Calculated properties

We ran PBEsol+DMFT on VCoPtPd(100) in #119 (7.5 Å thick) and found that its calculated band gap Eg is 0.00 eV.

We ran HSE12 on Rh5Ni in P4/mmm and found that its density of states within about 0.2 eV of the Fermi energy is 0.704 states/eV per atom.

We ran GGA-PBEsol on Ir(Si) in fluorite-type nickel disilicide (sublattice concentration 1/16) and found that its density of states within about 0.4 eV of the Fermi energy is 0.326 states/eV per atom.

We ran HSE on the (100) surface of InAlO3 in Pnma (10.5 Å film) and found that its surface formation energy is 1.48 J/m².

When Na5AsO4Te in #129 is calculated with GGA-PBEsol (remark: doubtful), the directionally averaged hole effective mass (harmonic mean) is 1.804 m0.

When Ni5Ru3 in #38 is calculated with MACE-MPA-0 (machine-learned potential), the average volume per atom is 12.1 Å3/atom.

We ran r²SCAN on Hf(Nb) (next to 3 C and 3 N) in Zr3Nb2CN4 in #8 (sublattice concentration 1/6) and found that its ΔE_sub is -1.22 eV.

When neutral V(Al) (site 1 of 3) in SrY2Al9 in #166 (supercell of 48 atoms) is calculated with r2SCAN+SOC, the density of states within about 0.4 eV of the Fermi energy is 0.422 states/eV per atom.

When neutral Li(i) in ytterbium chromite in #62 (supercell of 40 atoms) is calculated with TASK (remark: 4f levels left out; 4f moments left out), the calculated largest energy gap near the Fermi level is 1.651 eV and the calculated energy separation between the highest filled and lowest empty states is 0.000 eV.

When Cs2HfCl5I in #107 is calculated with LDA (remark: doubtful), the conduction-band effective mass is 1.73 m0.

When AgZnGaSe3 in #8 is calculated with N12-SX, the calculated band gap Eg is 1.06 eV.

When a sheet of Bi2Sb4SeTe8 in #8 (number of layers: 2) is calculated with HSE06+D3 (remark: doubtful), the ionization energy is 5.02 eV.

We ran GGA-PBEsol on Cs2NbCl4I2(100) in #139 (11.6 Å thick) and found that its work function is 4.27 eV.

When neutral V(Pt) in PtCu3Al in #160 (supercell of 35 atoms) is calculated with GAM, the density of states within about 0.4 eV of the Fermi energy is 0.394 states/eV per atom.

When Ca5Au2Sn in #69 is calculated with AM05, the density of states within about 0.4 eV of the Fermi energy is 0.671 states/eV per atom.

We ran LAK on Ti6Ir7Al16 in #225 (remark: doubtful: it includes the strain energy of another functional's geometry) and found that its formation enthalpy is -0.88 eV atom⁻¹.

We ran GGA-PBEsol on ordered ZrIn0.5Al0.5 in #47 and found that its lowest optical phonon frequency at Γ (imaginary shown as negative) is 102.2 cm-1.

When Sr2CaBN3(110) in #123 (7.8 Å thick) is calculated with HISS, the calculated band gap Eg is 2.06 eV.

We ran vdW-DF3-opt2 on Hf2ZrS2Se4 in C2/m and found that its calculated lowest direct bandgap is 0.738 eV.

When Au3Cu2Ge(110) in #123 (6.6 Å thick) is calculated with r2SCAN+SOC, the work function is 4.93 eV.

We ran GGA-PBEsol on Nb5W4Al in P4/mmm and found that its bulk modulus is 223 GPa.

We ran r²SCAN on RbScO2(110) in #122 (4.2 Å thick) and found that its electron affinity is 1.37 eV.

When YCuZn(10-10) in #189 (12.2 Å thick) is calculated with r²SCAN, the surface formation energy is 1.59 J/m².

When the (11-20) surface of In4GaAs3Sb2 in R3m (4.4 Å film) is calculated with LDA, the electron affinity is 3.85 eV.

We ran r²SCAN on Ti3Co2Al3(10-10) in #189 (11.6 Å thick) and found that its work function is 4.04 eV.

When Ag2In3(100) in #12 (9.0 Å thick) is calculated with TM, the work function is 4.16 eV.

We ran GGA-PBEsol on pentacopper silicide in #189 (remark: without LO-TO splitting) and found that its highest-frequency Γ mode without LO–TO splitting is 303 cm-1.

We ran r²SCAN on Zr(V) in VCo3 in #221 (sublattice concentration 1/8) and found that its ΔE_sub is 0.45 eV.

When bismuth selenoiodide in #11 is calculated with PET-OMat-S+D3(BJ) (machine-learned potential), the lowest optical phonon frequency at Γ (imaginary shown as negative) is 37.50 cm-1.

When ordered Mg0.75Hg0.25S in #65 is calculated with HSE, the calculated largest energy gap near the Fermi level is 1.144 eV and the calculated energy separation between the highest filled and lowest empty states is 1.144 eV.

When SrGeTeO6(11-20) in #149 (7.6 Å thick) is calculated with HSE, the calculated lowest direct bandgap is 3.483 eV.

We ran PBEsol+DMFT on Ni5Ge(010) in #65 (10.4 Å thick) and found that its largest persistent d-electron local moment in the paramagnet is 0.324 μB, its max. d-shell μ_inst is 1.015 μB and its quasiparticle mass enhancement is 1.996.